cubic SnF2 (Fm-3m), (111) surface, 16.7 Å thick film | LDA | surface energy: 0.15 J/m2
hexagonal MoSi2, (0001) surface, 8.8 Å thick film | PET-MAD-S 1.6 (machine-learned potential) | surface energy: 1.91 J/m2
trigonal CuSi2P3 (P3m1), (11-20) surface, 5.6 Å thick film | LDA (remark: doubtful: it includes the strain energy of another functional's geometry) | surface energy: 0.78 J/m2
Nb3B2 (P4/mbm), (100) surface, 6.2 Å film | PBEsol (remark: doubtful: it includes the strain energy of another functional's geometry) | surface energy: 3.40 J/m2
tetragonal Pb4SnS5 (I4/mmm), (100) surface, 6.3 Å thick film | PBE | surface energy: 0.50 J/m2
monoclinic CsSbO2 (C2/c), (001) surface, 7.1 Å thick film | BLYP+D3 | surface energy: 0.38 J/m2
rhombohedral Hg2AsI (R3m), (11-20) surface, 9.0 Å thick film | PBE+D3(BJ) (remark: doubtful: it includes the strain energy of another functional's geometry) | surface energy: 0.20 J/m2
B2 CoAl, (110) surface, 12.0 Å thick film | PBE (remark: doubtful: it includes the strain energy of another functional's geometry) | surface energy: 2.09 J/m2
rock-salt SnSe (Fm-3m), (110) surface, 8.4 Å thick film | PBEsol | surface energy: 0.32 J/m2
tetragonal ordered Hf0.5Ti0.5O2 (P-421m), (100) surface, 9.5 Å thick film | PBE | surface energy: 0.83 J/m2
LaSi2NbO8 (I-4m2), (100) surface, 3.4 Å film | PBEsol | surface energy: 0.82 J/m2
MoGeSi (I4mm), (110) surface, 6.9 Å film | PBEsol | surface energy: 2.16 J/m2
monoclinic TiPdSi2 (P21/m), (010) surface, 3.5 Å thick film | vdW-DF-cx (remark: doubtful: it includes the strain energy of another functional's geometry) | surface energy: 1.74 J/m2
monoclinic IrAgTe4 (P21/c), (010) surface, 9.9 Å thick film | PBEsol | surface energy: 0.49 J/m2
tetragonal ordered Mg0.5Cd0.5S (P4/mmm), (110) surface, 10.6 Å thick film | SevenNet-l3i5 (machine-learned potential) | surface energy: 0.25 J/m2
monoclinic TiIrO4 (P21/c), (010) surface, 9.7 Å thick film | PBE | surface energy: 1.26 J/m2
Ga2BAs3 (P3m1), (11-20) surface, 3.9 Å film | PBEsol (remark: doubtful: it includes the strain energy of another functional's geometry) | surface energy: 0.46 J/m2
orthorhombic Si2N2O (Cmc21), (110) surface, 9.4 Å thick film | MACE-MPA-0 (machine-learned potential) | surface energy: 1.80 J/m2
t-HfO2, (100) surface, 16.0 Å thick film | PBEsol | surface energy: 1.42 J/m2
Ti2Mo2CN (I-4m2), (100) surface, 4.2 Å film | PBE | surface energy: 1.80 J/m2
trigonal Ta2VC3 (P-3m1), (10-10) surface, 8.1 Å thick film | PET-OMat-S (machine-learned potential) | surface energy: 3.01 J/m2
trigonal ordered Cd0.5Zn0.5Se (P3m1), (11-20) surface, 6.1 Å thick film | PBE (remark: doubtful: it includes the strain energy of another functional's geometry) | surface energy: 0.27 J/m2
orthorhombic Li2AgAlN2 (Pmn21), (100) surface, 9.7 Å thick film | PBE (remark: doubtful: the cells may differ in a second way, such as a distortion that only some of them made, so their differences needn't come from the stated change) | surface energy: 0.19 J/m2
Sc2GaAlN4 (P3m1), (11-20) surface, 6.6 Å film | PBEsol | surface energy: 1.55 J/m2